{"formula": "alpha-quartz SiO2", "case": "nearest-neighbor C_Si–V_O pair, charge -1, spin 1/2, about C1 symmetry, nucleus: O with 2 Si at 1.60 to 1.62 Å, 2.81 Å from the atom with the most spin", "xc": "PBEsol on HSE06 geometries", "¹⁷O hyperfine coupling (Axx + Ayy + Azz)/3 [MHz]": -11.1, "uniaxial hyperfine constant b of the oxygen-17 nucleus (A∥ = a + 2b) [MHz]": -3.31, "¹⁷O quadrupole coupling constant [MHz]": -4.75, "Voronoi atomic spin population ρ [electrons]": 0.023}
{"formula": "monoclinic HfO2", "sg": "P21/c", "case": "La on Hf's site next to a vacancy of O, charge 0, spin 1/2, on the O site with 3 Hf at a mean 2.08 Å, about C1 symmetry, nucleus: O with 4 Hf at 2.12 to 2.29 Å, 2.12 Å from the atom with the most spin", "xc": "r2SCAN on HSE06 geometries", "remark": "in a test radical the isotropic part was over 25% off the all-electron value", "¹⁷O hyperfine coupling (Axx + Ayy + Azz)/3 [MHz]": -20.0, "uniaxial hyperfine constant b of the oxygen-17 nucleus (A∥ = a + 2b) [MHz]": -2.09}